Computed values

NaInSiF6 (P312) by DFT-PBEsol => compression modulus 27 GPa
AuRhCu2 (P4/mmm) by hybrid DFT (HSE06) (remark: doubtful: it relaxed to a cell whose proportions differ from the given one's by over 8%) => compression modulus 168 GPa
Hf2S (dihafnium sulfide) (P63/mmc) by DFT (r2SCAN) => compression modulus 143 GPa
Sc4Au6CuPd (I4mm) by DFT-PBEsol => compression modulus 137 GPa
LuCo2B2 (Fddd) by SevenNet-l3i5 (machine-learned potential) => compression modulus 171 GPa
BaSrZnSi (R3m) by PET-OMat-S (machine-learned potential) => compression modulus 28 GPa
B3GaN4 (P3m1) by GFN1-xTB (tight binding) => compression modulus 271 GPa
Ti2Si2TeSe (P4mm) by PET-MAD-S 1.6 (machine-learned potential) (remark: doubtful: it relaxed to a cell whose proportions differ from the given one's by over 8%) => compression modulus 49 GPa
TiNi5P (P4/mmm) by hybrid DFT (HSE06) => compression modulus 208 GPa
Sr2HfTe4 (Pbam) by SevenNet-l3i5+D3(BJ) (machine-learned potential) => compression modulus 38 GPa
HgSc2SeTe3 (P1) by DFT-PBEsol => compression modulus 20 GPa
Zn2LaSi2 (P4/mmm) by DFT-PBEsol => compression modulus 90 GPa
BaCaCdSb2 (Cmc21) by DFT-PBEsol => compression modulus 38 GPa
Rh6ZnAgGa4 (I4/mmm) by PET-OMat-S (machine-learned potential) => compression modulus 170 GPa
LaGe (lanthanum monogermanide) (Pnma) by DFT-PBEsol => compression modulus 71 GPa
MgZnSn2As4 (I-4) by PET-OMat-S (machine-learned potential) => compression modulus 49 GPa
Mg5HgO6 (C2/m) by hybrid DFT (HSE06) => compression modulus 158 GPa
Sr2Au (I4/mcm) by DFT-PBEsol => compression modulus 29 GPa
AuCuSn (Imm2) by DFT-PBEsol => compression modulus 87 GPa
ScBi3Se4Te2 (Cm) by MACE-MPA-0+D3(BJ) (machine-learned potential) => compression modulus 29 GPa
Sr2K2NiO2Te2 (I4/mmm) by MACE-MPA-0 (machine-learned potential) (remark: not the ground state) => compression modulus 32 GPa
ZnZrRuRh (F-43m) by HSEsol => compression modulus 204 GPa
CsRbO2Cl (Cm) by hybrid DFT (HSE06) => compression modulus 15 GPa
Ba3Sr2SnS6 (C2) by MACE-MPA-0 (machine-learned potential) => compression modulus 38 GPa